We ran r2SCAN on interstitial C in β-Si3N4 (P63/m) (net spin 0 μB at charge +2 and 1 μB at charge +1) and found that its mass-weighted displacement ΔQ between the charge states (+2/+1) is 4.14 amu^½ Å and its largest displacement of an atom between the charge states (+2/+1) is 0.55 Å.
We ran r2SCAN on a vacant oxygen site in alpha-quartz silicon(IV) oxide (total magnetic moment 1 μB for q = +1 and 0 μB for q = 0, metastable configuration at q = +1) (remark: one charge is never the lowest (negative U)) and found that its mass-weighted displacement ΔQ between the charge states (+1/0) is 2.89 amu^½ Å and its largest displacement of an atom between the charge states (+1/0) is 0.32 Å.
When interstitial H in alpha-Al2O3 (R-3c) (net spin 0 μB at charge +1 and 1 μB at charge 0) is calculated with HISS (remark: one charge is never the lowest (negative U)), the mass-weighted displacement ΔQ between the charge states (+1/0) is 2.19 amu^½ Å and the largest displacement of an atom between the charge states (+1/0) is 1.00 Å.
We ran HISS on the hydrogen interstitial adjacent to a nitrogen substitutional on oxygen in baddeleyite-type hafnium dioxide (oxygen site having 3 hafnium neighbours, mean distance 2.08 Å, excess of spin-up over spin-down worth 1 μB at charge +3 and 0 μB at charge +2, charge +2 relaxed to a metastable form) (remark: one charge is never the lowest (negative U); it has rearranged away from the named sites; the pair isn't bound at some charges) and found that its mass-weighted displacement ΔQ between the charge states (+3/+2) is 4.58 amu^½ Å and its largest displacement of an atom between the charge states (+3/+2) is 0.40 Å.
We ran DD-r2SCAN on a gold substitutional adjacent to an aluminum substitutional in diamond cubic elemental silicon (Fd-3m) (total spin moment of 1 μB in the +1 charge state and 2 μB in the 0 charge state) (remark: the spin is unsure) and found that its mass-weighted displacement ΔQ between the charge states (+1/0) is 1.48 amu^½ Å and its largest displacement of an atom between the charge states (+1/0) is 0.07 Å.
We ran HSE06 on the gold interstitial in 4H-carborundum (total magnetic moment 1 μB for q = +2 and 0 μB for q = +1, metastable configuration at q = +1) and found that its mass-weighted displacement ΔQ between the charge states (+2/+1) is 1.33 amu^½ Å and its largest displacement of an atom between the charge states (+2/+1) is 0.10 Å.
We ran r2SCAN on a vacant nitrogen site adjacent to a scandium substitutional on gallium in wurtzite gallium mononitride (total spin moment of 0 μB in the +1 charge state and 1 μB in the 0 charge state) and found that its mass-weighted displacement ΔQ between the charge states (+1/0) is 2.29 amu^½ Å and its largest displacement of an atom between the charge states (+1/0) is 0.13 Å.
We ran DD-r2SCAN on a gold substitutional on gallium in indium gallium zinc oxide (P2/m) (ordered cations, spin moment of 1 μB in the +1 charge state and 0 μB in the 0 charge state) and found that its mass-weighted displacement ΔQ between the charge states (+1/0) is 2.60 amu^½ Å and its largest displacement of an atom between the charge states (+1/0) is 0.15 Å.
When a carbon substitutional on nitrogen in wurtzite aluminium nitride (P63mc) (total spin moment of 1 μB in the +4 charge state and 0 μB in the +3 charge state) is calculated with HISS (remark: it has rearranged away from the named sites; one charge is never the lowest (negative U); an unsure charge correction), the mass-weighted displacement ΔQ between the charge states (+4/+3) is 2.61 amu^½ Å and the largest displacement of an atom between the charge states (+4/+3) is 0.39 Å.
When a manganese substitutional on hafnium in hafnium zirconate (Pc) (total spin moment of 3 μB in the 0 charge state and 4 μB in the -1 charge state) is calculated with HISS, the mass-weighted displacement ΔQ between the charge states (0/-1) is 2.90 amu^½ Å and the largest displacement of an atom between the charge states (0/-1) is 0.35 Å.
We ran HSE06 on a nickel substitutional in carbon (Fd-3m) (total spin moment of 0 μB in the +2 charge state and 1 μB in the +1 charge state) and found that its mass-weighted displacement ΔQ between the charge states (+2/+1) is 1.03 amu^½ Å and its largest displacement of an atom between the charge states (+2/+1) is 0.11 Å.
We ran DD-r2SCAN on the nitrogen interstitial in monoclinic gallia (total magnetic moment 2 μB for q = +1 and 1 μB for q = 0, metastable configuration at q = +1) and found that its mass-weighted displacement ΔQ between the charge states (+1/0) is 2.61 amu^½ Å and its largest displacement of an atom between the charge states (+1/0) is 0.21 Å.
We ran HISS on Ga on P's site in zinc-blende InP (F-43m) (net spin 0 μB at charge +4 and 1 μB at charge +3, in a metastable form at charge +3) (remark: it has rearranged away from the named sites; one charge is never the lowest (negative U)) and found that its mass-weighted displacement ΔQ between the charge states (+4/+3) is 4.97 amu^½ Å and its largest displacement of an atom between the charge states (+4/+3) is 0.38 Å.
We ran HSE06 on a Si vacancy near the interface of SiO2 on the polar faces of 4H-SiC (1.3 Å into the 4H-SiC from interface 2, the C face, (000-1), of 4H-SiC against SiO2, at a site bonded to 4 C) (remark: one site in one model; the defect moves or rebonds away from this site; this method missed its lab check; includes rebonding) and found that its mass-weighted displacement ΔQ between the charge states (+1/-1) is 7.6 amu^½ Å.
We ran HSE06 on an O vacancy near the interface of SiO2 on Si-strained Si0.5Ge0.5(001) (4.5 Å deep in the a-SiO2 layer measured from interface 2, bonded to 2 Si) (remark: one site in one model; one charge is only metastable; not converged with the cell's size; this method missed its lab check; includes rebonding) and found that its mass-weighted displacement ΔQ between the charge states (+2/+1) is 9.2 amu^½ Å.
We ran HSE06 on a-HfO2/a-InGa3Zn2O8 interface with a nearby oxygen vacancy (z = 0.9 Å into a-HfO2 (z = 0 at interface 2), bonding neighbors: 2 Hf, 1 Zn) (remark: one site in one model; one charge is only metastable; not converged with the cell's size; a lower structure may be missing; this method missed its lab check; includes rebonding) and found that its mass-weighted displacement ΔQ between the charge states (+2/0) is 16.6 amu^½ Å.